crystal; space group; case; method; remark; result
gas-phase reaction AlH2(NiPr2) → AlH2(NHiPr) + propene; -; -; ωB97M(2)//PBE0-D3(BJ); not checked against measurements; enthalpy of activation at 298 K (one step) 294.8 kJ/mol
platinum; #225; (111) coherent twin boundary, ε∥ = +2% (biaxial, in-plane, tension positive); r2SCAN meta-GGA; not checked against measurements; fault energy per unit area 201 mJ/m²